Calculated properties

| Crystal | Functional | Electron effective mass [electron masses] |
|---|---|---|
| β-lithium metatitanate | DFT (r2SCAN) | 2.30 |